First-principles data

r2SCAN predicts that orthorhombic BaCu₂P₄ (space group Fddd) has a bulk modulus of 81 GPa.
r2SCAN gives monoclinic Ti₂Mn₄Al₃C₃ (space group C2/c) a bulk modulus of 126 GPa.
r²SCAN+U gives triclinic LiFe(AsO₄)(OH) (space group P1̄) a bulk modulus of 82 GPa.
r2SCAN gives hexagonal Zr₃Ti₃Ge₂P (space group P6̄2m) a bulk modulus of 146 GPa.
r2SCAN predicts that Ca2LaRuO6 (space group Pc) has a bulk modulus of 141 GPa.
r2SCAN gives tetragonal Pt₂AuB₂ (space group I4/mmm) a bulk modulus of 188 GPa.
r2SCAN predicts that rhombohedral LaPd₄In₃ (space group R3̄m) has a bulk modulus of 97 GPa.
r²SCAN+U predicts that tetragonal SrV₄O₉ (space group P4/n) has a bulk modulus of 55 GPa.